Computed values

| compound | space group | system | functional | result |
|---|---|---|---|---|
| YCo4Au3O12 | Im-3 | - | r2SCAN+U | Pugh ratio (K/G) 1.73; speed of longitudinal sound waves 6.70 km s⁻¹; transverse elastic wave velocity vt 3.82 km s⁻¹; mean sound speed 4.25 km s⁻¹; T_Debye 591 K; lower limit of lattice thermal conductivity 1.7 W m⁻¹ K⁻¹ |
| Sc4PSe3 | I4/mmm | - | DFT (r2SCAN) | D(EF) 0.41 per eV per atom |
| F8 Mo1 Na1 Sn2 | P1̄ | - | r2SCAN+U | absolute difference between majority- and minority-spin VBM energies 0.78 eV; fully spin-polarised energy range at the bottom of the conduction band 0.21 eV |
| CrPO₄ (chromium orthophosphate) | Imma | - | r2SCAN+U | density-of-states mass of conduction electrons 6.1 m_e; effective density of states in the conduction band at 300 K 3.8e+20 cm^-3; energy separation to the next conduction band of the same spin 0.00 eV; hole effective mass mp* 7.3 m_e; hole DOS mass mdh 7.0 m_e; effective valence band density of states (300 K) 4.6e+20 cm^-3 |
| Ca3 In1 Zn2 | Cmmm | - | DFT (r2SCAN) | elastic constant C44 36.6 GPa; elastic constant C55 38.8 GPa; elastic constant C66 10.0 GPa |
| C2 Hf4 Se1 | R3̄m | - | DFT (r2SCAN) | ρ × λ (worst axis) 157 ×10⁻¹⁶ Ω m²; current spin polarization 28 % |
| CaThH4 | P4/mmm | - | DFT (r2SCAN) | size of the Th NMR quadrupolar coupling CQ 1374 MHz; highest pure quadrupole resonance frequency of thorium 412 MHz; main component Vzz of the EFG tensor at H 0.20 ×10²¹ V/m²; η of the EFG at H 0.87; size of the H NMR quadrupolar coupling CQ 0.014 MHz; highest pure quadrupole resonance frequency of hydrogen 0.013 MHz |
| Ba1 Cu1 Te3 V1 | Cmcm | - | r2SCAN+rVV10 | size of the Cu NMR quadrupolar coupling CQ 7.64 MHz; highest pure quadrupole resonance frequency of copper 4.32 MHz; main component Vzz of the EFG tensor at V -4.00 ×10²¹ V/m²; η of the EFG at V 0.37; size of the V NMR quadrupolar coupling CQ 5.03 MHz; highest pure quadrupole resonance frequency of vanadium 1.06 MHz |
| Ag1 O4 V1 Zn1 | I4̄ | - | DFT (r2SCAN) | CBM effective mass 1.60 m_e |
| CaCu5-type SrPt₅ | - | - | DFT (r2SCAN) | reflectivity (450 nm) 61 %; reflectivity (550 nm) 65 %; reflectivity (633 nm) 62 %; reflectivity (650 nm) 62 % |
| BaPd5Sb2 | Immm | 121Sb Mössbauer spectrum | DFT (r2SCAN) | Sb isomer shift relative to InSb 1.47 mm/s; nuclear quadrupole coupling constant of antimony 8.19 mm/s; main component Vzz of the EFG tensor at Sb -18.7 ×10²¹ V/m²; η of the EFG at Sb 0.84 |
| Al3 La1 Zn1 | I4mm | - | DFT (r2SCAN) | avg. Im ε_inter for λ from 800 to 2500 nm 42 |
| IrIn5 | Pmma | - | DFT (r2SCAN) | imaginary part of the interband dielectric function at 3 eV 17; imaginary part of the interband dielectric function at 5 eV 5.8 |
| Li5 O6 Ru1 | C2/m | - | DFT (r2SCAN) | minimum Ru–O interatomic distance 1.87 Å; minimum Li–O interatomic distance 2.02 Å |
| Al1 Sb3 Ti5 | P6₃/mcm | - | DFT (r2SCAN) | main component Vzz of the EFG tensor at Al 0.12 ×10²¹ V/m²; η of the EFG at Al 0.00; size of the Al NMR quadrupolar coupling CQ 0.409 MHz; highest pure quadrupole resonance frequency of aluminum 0.123 MHz; main component Vzz of the EFG tensor at Sb -8.11 ×10²¹ V/m²; η of the EFG at Sb 0.31 |
| Au1 Cl4 Na5 | I4/mmm | - | r2SCAN+rVV10 | computed direct gap Eg^dir 3.10 eV; computed energy gap including spin-orbit interaction 2.21 eV |